Calculated properties

## RbAlV3O8 (space group Cm)
r2SCAN+U results
ρ_calc: 4.57 g/cc
formation energy with respect to competing phases: 37 meV per atom

## NdCoSb2 (space group No. 129)
DFT-r2SCAN results
ρ_calc: 7.82 g/cc
formation energy with respect to competing phases: 87 meV per atom
electronic DOS g(E_F): 0.38 per eV per atom

## Sc2ZrN3 (space group P63/mmc)
DFT-r2SCAN results
ρ_calc: 5.33 g/cc
formation energy with respect to competing phases: 57 meV per atom
atomisation energy per atom: 6.77 eV atom⁻¹
electronic DOS g(E_F): 0.05 per eV per atom

## KHgZnF6 (space group No. 216)
DFT-r2SCAN results
ρ_calc: 4.88 g/cc
formation energy with respect to competing phases: 51 meV per atom
atomisation energy per atom: 3.00 eV atom⁻¹
electronic DOS g(E_F): 0.28 per eV per atom

## Ge2As2S7 (space group No. 2)
DFT-r2SCAN results
ρ_calc: 2.77 g/cc
formation energy with respect to competing phases: 0 meV per atom
atomisation energy per atom: 3.40 eV atom⁻¹

## BaLa4Ti4O15 (space group P3c1)
DFT-r2SCAN results
ρ_calc: 6.14 g/cc
formation energy with respect to competing phases: 11 meV per atom
atomisation energy per atom: 6.89 eV atom⁻¹

## calcium carbide (space group No. 205)
DFT-r2SCAN results
ρ_calc: 2.15 g/cc
formation energy with respect to competing phases: 156 meV per atom
atomisation energy per atom: 5.85 eV atom⁻¹
lab value: CaC2 (I4/mmm): density = 2.222 g/cm³

## GeSb2Te (space group No. 160)
r2SCAN+rVV10 results
ρ_calc: 6.19 g/cc
formation energy with respect to competing phases: 39 meV per atom
atomisation energy per atom: 3.05 eV atom⁻¹